Calculated properties

formula; symmetry; theory; result
NZP-type CaHf4O24P6; -; DFT-r2SCAN; "ab-plane effective electron mass 13 m_e; electron effective mass m_e* along the c direction 6.6 m_e"
Ba2BrO3Tl; P4/nmm; DFT-r2SCAN; "ab-plane effective electron mass 0.26 m_e; electron effective mass m_e* along the c direction 0.54 m_e"
neodymium vanadate (NdVO4); I41/amd; DFT-r2SCAN; "ab-plane effective electron mass 1.3 m_e; electron effective mass m_e* along the c direction 0.96 m_e"
Ni2O8Pd3; C2/m; r2SCAN+U; "m_e* at 25° from [101] 0.71 m_e; m_e* at 8° from [10−1] 2.7 m_e; electron effective mass m_e* along the b direction 2.8 m_e"
MnSb2F12; P-1; r2SCAN+U+rVV10; "electron mass 16° off the c-axis 0.75 m_e; effective electron mass m*_e (⊥ to that direction) 0.78 m_e"
C14H9NOS; P21; r2SCAN+rVV10; "electron m* (∥ a) 7.5 m_e; electron effective mass m_e* along the b direction 9.8 m_e"
calcium tellurate (CaTeO4); P2/c; DFT-r2SCAN; "effective electron mass along c* 0.53 m_e; electron effective mass m_e* along the b direction 0.53 m_e; electron m* (∥ a) 0.66 m_e"
AlI2Cl; Cm; r2SCAN+rVV10; "electron effective mass m_e* along the b direction 0.18 m_e; electron mass 4° off the c-axis 3.6 m_e; electron mass in a direction 4° away from the perpendicular to the b–c plane 8.8 m_e"
NaAlGe2O6; C2/c; DFT-r2SCAN; "electron mass 8° off the c-axis 0.39 m_e; electron mass in a direction 8° away from the perpendicular to the b–c plane 0.45 m_e; electron effective mass m_e* along the b direction 0.47 m_e"
Mg2ScO2(BO3); Pbam; DFT-r2SCAN; "electron effective mass m_e* along the c direction 0.70 m_e; electron effective mass m_e* along the b direction 8.0 m_e; electron m* (∥ a) 8.3 m_e"
F3O4SSb; P212121; r2SCAN+rVV10; "electron effective mass m_e* along the b direction 0.62 m_e; electron effective mass m_e* along the c direction 0.63 m_e; electron m* (∥ a) 1.0 m_e"
CuS3SnY; P21/m; DFT-r2SCAN; "effective electron mass at 6° to the a direction 0.43 m_e; m_e* at 6° from the ab-plane normal 1.2 m_e; electron effective mass m_e* along the b direction 2.2 m_e"
K4OBr2; I4/mmm; r2SCAN+rVV10; "ab-plane effective electron mass 0.41 m_e; electron effective mass m_e* along the c direction 0.47 m_e"
CsMnS3Sb; Cmcm; r2SCAN+rVV10; "electron effective mass m_e* along the c direction 0.068 m_e; electron m* (∥ a) 11 m_e; electron effective mass m_e* along the b direction 33 m_e"
CsO12Se2Ta3; P-3m1; DFT-r2SCAN; ab-plane effective electron mass 0.80 m_e
C10H7ClN4; P-1; r2SCAN+rVV10; "electron m* (∥ a) 3.0 m_e; electron mass 4° off the c-axis 20 m_e; m_e* at 4° from the (010) plane normal 36 m_e"
BiAuTe2; R-3m; r2SCAN+rVV10; "ab-plane effective electron mass 0.20 m_e; electron effective mass m_e* along the c direction 0.26 m_e"
HRbSn; P21/m; r2SCAN+rVV10; "electron effective mass m_e* along the b direction 0.078 m_e; m_e* at 14° from the ab-plane normal 0.29 m_e; effective electron mass at 14° to the a direction 3.5 m_e"
InLi4O6Sb; C2; DFT-r2SCAN; "electron effective mass m_e* along the b direction 0.44 m_e; electron mass in a direction 5° away from the perpendicular to the b–c plane 0.45 m_e; electron mass 5° off the c-axis 0.52 m_e"
Ag2Br4CuLi; Pmn21; r2SCAN+rVV10; "electron effective mass m_e* along the c direction 0.27 m_e; electron effective mass m_e* along the b direction 0.30 m_e; electron m* (∥ a) 0.31 m_e"
Ce2P6Sr3Th; C2/m; r2SCAN+rVV10; m_e* at 3° from the ab-plane normal 28 m_e
AcB3O6; Ibam; DFT-r2SCAN; "electron effective mass m_e* along the c direction 0.57 m_e; electron m* (∥ a) 0.58 m_e; electron effective mass m_e* along the b direction 0.59 m_e"
CoMgO4Sn; Imma; r2SCAN+U; "electron effective mass m_e* along the b direction 0.31 m_e; electron effective mass m_e* along the c direction 0.34 m_e; electron m* (∥ a) 0.37 m_e"
Cl5PbRb3; Pnma; r2SCAN+rVV10; "electron effective mass m_e* along the b direction 1.4 m_e; electron effective mass m_e* along the c direction 4.0 m_e; electron m* (∥ a) 9.6 m_e"
Ca2O6TaV; P-1; r2SCAN+U; "m_e* at 13° from [1−10] 0.64 m_e; m_e* at 13° from [110] 0.69 m_e"
C3H5KN2O5; Pnnm; r2SCAN+rVV10; "electron effective mass m_e* along the c direction 5.0 m_e; electron m* (∥ a) 5.3 m_e; electron effective mass m_e* along the b direction 27 m_e"
BeCaO2; P3121; DFT-r2SCAN; "ab-plane effective electron mass 1.1 m_e; electron effective mass m_e* along the c direction 1.4 m_e"
LiScI4; C2/m; r2SCAN+rVV10; "electron effective mass m_e* along the b direction 0.46 m_e; m_e* at 30° from [101] 23 m_e"
C13H10Cl2N2PdS; P-1; r2SCAN+rVV10; "effective electron mass at 27° to the a direction 14 m_e; m_e* at 4° from [101] 44 m_e"
CoSn(PO4)2; P21/m; r2SCAN+U; "electron effective mass m_e* along the b direction 0.43 m_e; m_e* at 2° from the ab-plane normal 0.79 m_e; effective electron mass at 2° to the a direction 0.86 m_e"
H2Mn3O16P4Sr2; P21/c; r2SCAN+U; "m_e* at 9° from [10−1] 0.54 m_e; effective electron mass m*_e (⊥ to that direction) 0.52 m_e"
FLiNb2O6Sr; I-4m2; DFT-r2SCAN; ab-plane effective electron mass 0.38 m_e